Calculated properties

orthorhombic GaCuTm (Imm2), temperature: 1200 | PET-OMat, by heating in classical dynamics | temperature of its mean structure's first change of symmetry in dynamics under a universal potential 862 K
tetragonal AlPt6Ge (I-42m), temperature: 1600 | PET-MAD, by heating in classical dynamics | temperature of its mean structure's first change of symmetry in dynamics under a universal potential 1450 K
CuGe64 (R-3m), temperature: 1200 | PET-MAD, by heating in classical dynamics | temperature of its mean structure's first change of symmetry in dynamics under a universal potential 262 K